Compound, Case, Theory, Remark, Result
the hcp Ru(0001) / 7 N atoms per nm² / hcp Ru(0001) junction, "listed from the bottom up, close-packed rows parallel", PBEsol + Landauer transport, the same calculation in r2SCAN missed its lab check on sharp joins of pure metals; an idealized interface, RA 0.561 fΩ m²; electron reflection coefficient R (mean) 48.7 %; Landauer G/A 0.8672 ×10¹⁵ S/m²
the asymmetric 46.4° grain boundary (12 -11 5)/(16 -3 -5) (Σ29) in L12 Al3Sc, -, r2SCAN + Landauer transport, this method missed its lab check on pure metals' clean boundaries, RA 1.84 fΩ m²; mean electron reflectivity seen from the (12 -11 5) grain 50.7 %; mean electron reflectivity seen from the (16 -3 -5) grain 51.8 %; Landauer G/A 0.2793 ×10¹⁵ S/m²
the Σ13 (431)[-111] symmetric tilt grain boundary in fcc Ir, -, r2SCAN + Landauer transport, this method missed its lab check; may not be converged, RA 0.644 fΩ m²; electron reflection coefficient R (mean) 56.4 %; Landauer G/A 0.8765 ×10¹⁵ S/m²
twin boundary on (321) in C11b MoSi2, -, r2SCAN + Landauer transport, "this method missed its lab check on pure metals' clean boundaries; sensitive to the cell, as the crystal has few channels", RA 35.5 fΩ m²; electron reflection coefficient R (mean) 80.4 %; Landauer G/A 0.02267 ×10¹⁵ S/m²
Σ49 (9-14)[11-2] symmetric tilt grain boundary in bcc Ta, -, LAK + Landauer transport, the same calculation in r2SCAN missed its lab check; may include another fault beside the boundary; may depend on the cell's size, RA 1.77 fΩ m²; electron reflection coefficient R (mean) 74.7 %; Landauer G/A 0.4217 ×10¹⁵ S/m²
asymmetric 48.2° grain boundary (5 -7 1)/(-1 -1 1) (Σ15) in fluorite PtAl2, -, PBEsol+SOC + Landauer transport, the same calculation in r2SCAN missed its lab check on pure metals' clean boundaries; a form of nearly equal energy has another resistance, RA 1.10 fΩ m²; mean electron reflectivity seen from the (5 -7 1) grain 48.3 %; mean electron reflectivity seen from the (-1 -1 1) grain 50.1 %; Landauer G/A 0.4461 ×10¹⁵ S/m²
Σ3 asymmetric tilt grain boundary in face-centred cubic aluminum that joins an (771) plane to an (113) plane about the [1-10] tilt axis, -, LAK + Landauer transport, the same calculation in r2SCAN missed its lab check, RA 0.243 fΩ m²; mean electron reflectivity seen from the (771) grain 22.9 %; mean electron reflectivity seen from the (113) grain 27.1 %; Landauer G/A 1.031 ×10¹⁵ S/m²
Σ43 (761)[-111] symmetric tilt grain boundary in bcc W, -, PBEsol+SOC + Landauer transport, the same calculation in r2SCAN missed its lab check, RA 1.14 fΩ m²; electron reflection coefficient R (mean) 46.4 %; Landauer G/A 0.4076 ×10¹⁵ S/m²
the fcc Rh(111) / 28.4 O atoms per nm² / fcc Rh(111) junction, "listed from the bottom up, close-packed rows parallel, the two leads twinned", r2SCAN + Landauer transport, this method missed its lab check on sharp joins of pure metals; an idealized interface; it has moments that may be an artifact, RA 5.23 fΩ m²; electron reflection coefficient R (mean) 91.9 %; Landauer G/A 0.1759 ×10¹⁵ S/m²
the Si-terminated fluorite CoSi2(111) / 27.8 O atoms per nm² / Si-terminated fluorite CoSi2(111) junction, "listed from the bottom up, close-packed rows parallel, the two leads aligned", r2SCAN + Landauer transport, "this method missed its lab check on sharp joins of pure metals; an idealized interface; may not be converged; tunneling, so only an order of magnitude; a lower structure may exist", RA 16500 fΩ m²; electron reflection coefficient R (mean) 100 %; Landauer G/A 6.059e-05 ×10¹⁵ S/m²
the Σ17 (530)[001] symmetric tilt grain boundary in fcc Cu, -, LAK + Landauer transport, the same calculation in r2SCAN missed its lab check, RA 0.141 fΩ m²; electron reflection coefficient R (mean) 14.0 %; Landauer G/A 0.9964 ×10¹⁵ S/m²
Σ57 (871)[-111] symmetric tilt grain boundary in bcc Mo, -, PBEsol + Landauer transport, the same calculation in r2SCAN missed its lab check, RA 0.547 fΩ m²; electron reflection coefficient R (mean) 39.8 %; Landauer G/A 0.7270 ×10¹⁵ S/m²